La3YS6 (P3m1) was studied in MACE-MPA-0 (machine-learned potential), where its bulk modulus equals 60 GPa.
Within PBEsol, BaAl5 (P6/mmm, no. 191) (in the unit cell of BaGa5) is found to have a resistivity from phonons at 300 K (in the basal plane) of 15.85 μΩ cm, a resistivity from phonons at 300 K (along c) of 66.06 μΩ cm, an electron-phonon coupling constant λ of 0.737 and an electrons' mean free path at 300 K of 6.454 nm.
AgInTe2O8 (C2/m, no. 12) was studied in mBEEF, where its volume equals 17.3 Å³ per atom.
Within RPA@r²SCAN, BN (P-6m2, no. 187) is found to have an energy relative to the P63/mmc structure of 0.67 meV/atom.
Ti3Ni2Ga (P4/mmm) was studied in r2SCAN (remark: without LO-TO splitting), where its top optical phonon equals 272 cm⁻¹.
AuPd2In (P4/mmm, no. 123) was studied in HSEsol, where its density of states within about 0.2 eV of the Fermi level equals 0.162 states/eV per atom and its mean Fermi velocity equals 7.298 10⁵ m/s.
La6Al2O (Fm-3m, no. 225) (uniaxially strained by +1.5% along [110]) was studied in HISS (remark: without LO-TO splitting), where its top optical phonon equals 308 cm⁻¹.
Within r2SCAN, BaLaNi2P2 (P-3m1, no. 164) is found to have a lowest optical phonon at the zone centre (negative if imaginary) of 74.30 cm⁻¹.
Within WC, Hg4SSe2Te (I-42m, no. 121) (remark: doubtful: it includes the strain energy of another functional's geometry) is found to have an energy of formation of -0.19 eV per atom.
Within LDA, PtNi2Ge3 (P4/mmm) is found to have a bulk modulus of 166 GPa.
MgLu2HfO6 (R-3) was studied in PBEsol, where its mean electron mass equals 0.44 electron masses.
SrHfPd2Al (I-4m2) was studied in LDA, where its density of states within about 0.2 eV of the Fermi level equals 0.933 states/eV per atom.
Within PBEsol, alpha-SnS (ε_biax = +2% in the (100) plane) (remark: doubtful: it relaxed to a cell whose proportions differ from the given one's by over 8%) is found to have an energy relative to the unstrained cell of 4.833 meV/atom and a mean in-plane stress, positive in tension of 1.574 GPa.
Within PBEsol, InGa5AlSb7 (R3m, no. 160) is found to have a volume of 29.5 Å³ per atom.
MgRuIrGe (F-43m) was studied in HSE06, where its energy of formation equals -0.48 eV per atom.
CaGeF6 (R-3m) was studied in r2SCAN, where its volume equals 11.5 Å³ per atom.